Computed values

PET-OMat-S (machine-learned potential) run on PdNi2InSb (space group P3m1), (11-20) surface, 8.4 Å film finished: γ_surf = 0.96 J m-2
r²SCAN+SOC run on Li3YAs2 (space group P-3m1), (11-20) surface, 12.6 Å film finished: γ_surf = 0.94 J m-2
HSE06 run on YTlSSe (11-20) surface (space group P63mc, hexagonal), 8.0 Å thick film finished: γ_surf = 0.54 J m-2
PBEsol run on ordered Cd0.75Hg0.25S0.5Se0.5 (11-20) surface (space group R3m, rhombohedral), 8.4 Å thick film finished: γ_surf = 0.31 J m-2
PBEsol run on Rb2CuAuCl6 (100) surface (space group I4/mmm, tetragonal), 7.0 Å thick film finished: γ_surf = 0.14 J m-2
PET-MAD-S 1.6 (machine-learned potential) run on Mo4Rh5Zn (110) surface (space group P4/mmm, tetragonal), 7.7 Å thick film finished: γ_surf = 2.81 J m-2
r2SCAN run on Ti5WGe2Si2 (100) surface (space group Cmmm, orthorhombic), 5.3 Å thick film finished: γ_surf = 1.89 J m-2
HSE12s run on MnFe7 (100) surface (space group Cmmm, orthorhombic), 6.9 Å thick film (remark: doubtful: it includes the strain energy of another functional's geometry) finished: γ_surf = 0.88 J m-2